PMCA copper zinc tin sulfide / DFT-LDA / lowest q = 0 optical phonon frequency ν_opt (minus sign if imaginary) 67.93 cm-1
intermetallic Pd₃PtPb₄ (Pm) / PET-MAD-S 1.6 (machine-learned potential) / formation energy from the elements -0.28 eV atom⁻¹